With HSE06, we obtain for a defect pair of a W-for-Hf substitution and an Al-for-Zr substitution in ordered Hf$_{0.5}$Zr$_{0.5}$O$_{2}$ in Pc (polar orthorhombic phase, Hf and Zr in alternate (001) planes, charge -3, spin 1, about C1 symmetry, nucleus: Hf with 7 O at 2.07 to 2.22 Å, 3.31 Å from the atom with the most spin) (remark: hardly checked against measurements for such a metal; the isotropic part lacks core polarization) a ¹⁷⁷Hf A-tensor eigenvalue of smallest magnitude of 4.23 MHz, a ¹⁷⁷Hf HFC principal value A$_{ii}$ (second largest in magnitude) of 4.89 MHz and a largest-magnitude principal value of the ¹⁷⁷Hf hyperfine tensor of 5.83 MHz.
Calculations on a Co-for-Hf substitution in tetragonal HfSiO$_{4}$ in I4$_{1}$/amd (charge +1, spin 3, about C1 symmetry, nucleus: Hf with 8 O at 2.07 to 2.28 Å, 3.87 Å from the atom with the most spin) with HSE06 (remark: hardly checked against measurements for such a metal; a lower, rearranged state exists; the ground state is unsure; the isotropic part lacks core polarization) yield a ¹⁷⁷Hf A-tensor eigenvalue of smallest magnitude of -2.92 MHz, a ¹⁷⁷Hf HFC principal value A$_{ii}$ (second largest in magnitude) of -3.05 MHz and a largest-magnitude principal value of the ¹⁷⁷Hf hyperfine tensor of -3.32 MHz.
With HSE06, we obtain for a La-for-Hf substitution in ferroelectric orthorhombic HfO$_{2}$ (charge +1, spin 1, about C1 symmetry, nucleus: Hf with 7 O at 2.03 to 2.26 Å, 8.28 Å from the atom with the most spin) (remark: a lower, rearranged state exists; the defect's images may have set the spin's place; the electron may be partly the host's own; the isotropic part lacks core polarization) a ¹⁷⁷Hf A-tensor eigenvalue of smallest magnitude of 3.81 MHz, a ¹⁷⁷Hf HFC principal value A$_{ii}$ (second largest in magnitude) of 3.91 MHz and a largest-magnitude principal value of the ¹⁷⁷Hf hyperfine tensor of 11.4 MHz.
With HSE06, we obtain for Hf on Al's site next to a vacancy of Al in wurtzite AlN in P63mc (charge +1, spin 3/2, about Cs symmetry, nucleus: Hf with 4 N at 1.96 to 2.07 Å, part of the defect, 4.47 Å from the atom with the most spin) (remark: the ground state is unsure; the isotropic part lacks core polarization) a ¹⁷⁷Hf A-tensor eigenvalue of smallest magnitude of -1.95 MHz, a ¹⁷⁷Hf HFC principal value A$_{ii}$ (second largest in magnitude) of -2.68 MHz and a largest-magnitude principal value of the ¹⁷⁷Hf hyperfine tensor of -3.06 MHz.
With HSE06, we obtain for a defect pair of a Hf-for-Si substitution and a Ge-for-Si substitution in α-quartz SiO$_{2}$ in P3$_{2}$21 (charge -1, spin 1/2, about C1 symmetry, nucleus: Hf with 5 O at 1.92 to 2.55 Å, part of the defect, 3.14 Å from the atom with the most spin) (remark: a lower, rearranged state exists; the isotropic part lacks core polarization) a ¹⁷⁷Hf A-tensor eigenvalue of smallest magnitude of 3.31 MHz, a ¹⁷⁷Hf HFC principal value A$_{ii}$ (second largest in magnitude) of 3.70 MHz and a largest-magnitude principal value of the ¹⁷⁷Hf hyperfine tensor of 4.24 MHz.
With HSE06, we obtain for a defect pair of a Hf-for-Ge substitution and a F-for-O substitution in alpha-quartz GeO$_{2}$ (charge 0, spin 1/2, about C1 symmetry, nucleus: Hf with 3 O at 1.90 to 1.93 Å and 1 F at 1.97 Å, part of the defect, 3.17 Å from the atom with the most spin) (remark: this charge is never the stable one; the isotropic part lacks core polarization) a ¹⁷⁷Hf A-tensor eigenvalue of smallest magnitude of 39.8 MHz, a ¹⁷⁷Hf HFC principal value A$_{ii}$ (second largest in magnitude) of 39.9 MHz and a largest-magnitude principal value of the ¹⁷⁷Hf hyperfine tensor of 54.7 MHz.